## cubic Y2O3 in Ia-3, Zr on Y's site next to interstitial O, charge +1, on the Y site with 6 O at 2.25 to 2.33 Å, atom: O with 1 O at 1.48 Å, 1 Zr at 2.14 Å and 2 Y at 2.28 to 2.45 Å, part of the defect
PBEsol ΔSCF on r²SCAN geometries results
remark: such values missed their lab check
ΔEB(O 1s) relative to the perfect crystal: 3.09 eV

## CH3C(CH2)OH adsorbed on Al-terminated NiAl(100)
r²SCAN+rVV10//rev-vdW-DF2 results
remark: the same calculation in rev-vdW-DF2 missed its lab check
binding energy to the surface (negative if bound): -2.52 eV
ΔEf (vs. CH4(g), H2O(g), H2(g)): 1.20 eV